DFT results

| Formula | Theory | Remark | Result |
|---|---|---|---|
| amorphous Ge–Si–Se (35 at.% Ge, 26 at.% Si and 39 at.% Se) | r2SCAN+rVV10 | a learned potential made the glass | mean Born charge (Ge) 0.86 e; mean Born charge (Se) -1.68 e; mean Born charge (Si) 1.35 e |
| amorphous Hf₀.₅₄Si₀.₃₃Al₀.₁₃Ox | r2SCAN+rVV10 | a learned potential made the glass | mean Born charge (Al) 2.89 e; mean Born charge (Hf) 4.66 e; mean Born charge (O) -2.08 e; mean Born charge (Si) 3.43 e |
| amorphous Sn₀.₄₃Ge₀.₂₉In₀.₂₈Ox | r2SCAN+rVV10 | a learned potential made the glass | mean Born charge (Ge) 3.62 e; mean Born charge (In) 3.38 e; mean Born charge (O) -2.02 e; mean Born charge (Sn) 4.08 e |
| amorphous Ga–As–Se (20 at.% Ga, 44 at.% As and 36 at.% Se) | r2SCAN+rVV10 | a learned potential made the glass | mean Born charge (As) 0.30 e; mean Born charge (Ga) 2.48 e; mean Born charge (Se) -1.76 e |
| amorphous Ti40Nb11Bi8Te41 oxide | r2SCAN+rVV10 | a learned potential made the glass | mean Born charge (Bi) 4.37 e; mean Born charge (Nb) 6.32 e; mean Born charge (O) -2.46 e; mean Born charge (Te) 4.42 e; mean Born charge (Ti) 5.26 e |
| amorphous Al-Si-O-N (cation ratio Al:Si = 50:50, N/(N+O) = 0.19) | r2SCAN+rVV10 | a learned potential made the glass | mean Born charge (Al) 2.79 e; mean Born charge (N) -2.10 e; mean Born charge (O) -1.80 e; mean Born charge (Si) 3.17 e |
| amorphous Si-B-O-N (cation ratio Si:B = 77:23, N/(N+O) = 0.5) | r2SCAN+rVV10 | a learned potential made the glass | mean Born charge (B) 2.09 e; mean Born charge (N) -2.13 e; mean Born charge (O) -1.82 e; mean Born charge (Si) 3.24 e |
| amorphous Al-B-Si-Ba-O-N (cation ratio Al:B:Si:Ba = 43:31:18:8, N/(N+O) = 0.34) | r2SCAN+rVV10 | a learned potential made the glass | mean Born charge (Al) 2.73 e; mean Born charge (B) 1.96 e; mean Born charge (Ba) 2.68 e; mean Born charge (N) -2.12 e; mean Born charge (O) -1.85 e; mean Born charge (Si) 3.19 e |
| amorphous Si66Na34 oxide | r2SCAN+rVV10 | a learned potential made the glass | mean Born charge (Na) 1.07 e; mean Born charge (O) -1.60 e; mean Born charge (Si) 3.05 e |
| amorphous Si₀.₆₆Al₀.₁₄Ti₀.₁₂B₀.₀₈Ox | r2SCAN+rVV10 | a learned potential made the glass | mean Born charge (Al) 2.78 e; mean Born charge (B) 2.28 e; mean Born charge (O) -1.71 e; mean Born charge (Si) 3.35 e; mean Born charge (Ti) 3.71 e |
| amorphous Zr-doped HfO₂ (22 cation % Zr) | r2SCAN+rVV10 | a learned potential made the glass | mean Born charge (Hf) 5.03 e; mean Born charge (O) -2.52 e; mean Born charge (Zr) 5.10 e |
| amorphous Al82Hf18 oxide | r2SCAN+rVV10 | a learned potential made the glass | mean Born charge (Al) 2.85 e; mean Born charge (Hf) 4.58 e; mean Born charge (O) -1.98 e |
| amorphous Hf44Si35Al21 oxide | r2SCAN+rVV10 | a learned potential made the glass | mean Born charge (Al) 2.92 e; mean Born charge (Hf) 4.61 e; mean Born charge (O) -2.03 e; mean Born charge (Si) 3.43 e |
| amorphous Ge26Se61S13 | r2SCAN+rVV10 | a learned potential made the glass | mean Born charge (Ge) 2.40 e; mean Born charge (S) -1.35 e; mean Born charge (Se) -0.74 e |
| amorphous Hf-La-O-N (cation ratio Hf:La = 78:22, N/(N+O) = 0.44) | r2SCAN+rVV10 | a learned potential made the glass | mean Born charge (Hf) 4.68 e; mean Born charge (La) 4.32 e; mean Born charge (N) -3.27 e; mean Born charge (O) -2.74 e |
| amorphous Ga₀.₆₂Zn₀.₃₈Ox | r2SCAN+rVV10 | a learned potential made the glass | mean Born charge (Ga) 2.87 e; mean Born charge (O) -1.97 e; mean Born charge (Zn) 2.11 e |
| amorphous Al60Si40 oxynitride with 8% N | r2SCAN+rVV10 | a learned potential made the glass | mean Born charge (Al) 2.75 e; mean Born charge (N) -2.06 e; mean Born charge (O) -1.77 e; mean Born charge (Si) 3.18 e |
| amorphous Si88P12 oxide | r2SCAN+rVV10 | a learned potential made the glass | mean Born charge (O) -1.59 e; mean Born charge (P) 3.37 e; mean Born charge (Si) 3.25 e |
| amorphous As35Ge13Se52 | r2SCAN+rVV10 | a learned potential made the glass | mean Born charge (As) 0.92 e; mean Born charge (Ge) 2.37 e; mean Born charge (Se) -1.21 e |
| amorphous Al32La31Si25Zr12 oxide | r2SCAN+rVV10 | a learned potential made the glass | mean Born charge (Al) 2.79 e; mean Born charge (La) 4.02 e; mean Born charge (O) -2.08 e; mean Born charge (Si) 3.25 e; mean Born charge (Zr) 4.56 e |
| amorphous Si-B-Ca-O-N (cation ratio Si:B:Ca = 78:13:9, N/(N+O) = 0.71) | r2SCAN+rVV10 | a learned potential made the glass | mean Born charge (B) 1.98 e; mean Born charge (Ca) 2.44 e; mean Born charge (N) -2.31 e; mean Born charge (O) -1.97 e; mean Born charge (Si) 3.25 e |
| amorphous Ta₀.₆Ba₀.₂La₀.₁Si₀.₁Ox | r2SCAN+rVV10 | a learned potential made the glass | mean Born charge (Ba) 2.89 e; mean Born charge (La) 4.32 e; mean Born charge (O) -2.26 e; mean Born charge (Si) 3.53 e; mean Born charge (Ta) 5.46 e |
| amorphous Si37B35Al28 oxide | r2SCAN+rVV10 | a learned potential made the glass | mean Born charge (Al) 2.70 e; mean Born charge (B) 2.18 e; mean Born charge (O) -1.60 e; mean Born charge (Si) 3.15 e |
| amorphous Ge–As–Se (34 at.% Ge, 15 at.% As and 51 at.% Se) | r2SCAN+rVV10 | a learned potential made the glass | mean Born charge (As) 0.39 e; mean Born charge (Ge) 2.13 e; mean Born charge (Se) -1.52 e |
| amorphous Hf-Y-Zr-O-N (cation ratio Hf:Y:Zr = 67:19:14, N/(N+O) = 0.47) | r2SCAN+rVV10 | a learned potential made the glass | mean Born charge (Hf) 4.74 e; mean Born charge (N) -3.29 e; mean Born charge (O) -2.70 e; mean Born charge (Y) 3.91 e; mean Born charge (Zr) 4.86 e |
| amorphous Hf₀.₆₈Nb₀.₁₇Si₀.₁₅Ox | r2SCAN+rVV10 | a learned potential made the glass | mean Born charge (Hf) 4.99 e; mean Born charge (Nb) 5.68 e; mean Born charge (O) -2.35 e; mean Born charge (Si) 3.67 e |
| amorphous Zr₀.₆Hf₀.₂₅Al₀.₁₅Ox | r2SCAN+rVV10 | a learned potential made the glass | mean Born charge (Al) 3.05 e; mean Born charge (Hf) 5.05 e; mean Born charge (O) -2.47 e; mean Born charge (Zr) 5.06 e |
| amorphous In-Zn-O (cation ratio In:Zn = 81:19) | r2SCAN+rVV10 | a learned potential made the glass | mean Born charge (In) 3.25 e; mean Born charge (O) -2.16 e; mean Born charge (Zn) 2.14 e |
| amorphous Si₀.₅₃B₀.₄₇Ox | r2SCAN+rVV10 | a learned potential made the glass; the cells have voids | mean Born charge (B) 2.20 e; mean Born charge (O) -1.55 e; mean Born charge (Si) 3.21 e |
| amorphous Si50B21La17Sr12 oxide | r2SCAN+rVV10 | a learned potential made the glass | mean Born charge (B) 2.19 e; mean Born charge (La) 3.93 e; mean Born charge (O) -1.79 e; mean Born charge (Si) 3.22 e; mean Born charge (Sr) 2.46 e |
| amorphous As–Se–S (8 at.% As, 87 at.% Se and 5 at.% S) | r2SCAN+rVV10 | a learned potential made the glass | mean Born charge (As) 1.50 e; mean Born charge (S) -0.43 e; mean Born charge (Se) -0.11 e |
| amorphous Si₀.₅B₀.₂₆Al₀.₂₄Ox | r2SCAN+rVV10 | a learned potential made the glass | mean Born charge (Al) 2.72 e; mean Born charge (B) 2.17 e; mean Born charge (O) -1.61 e; mean Born charge (Si) 3.21 e |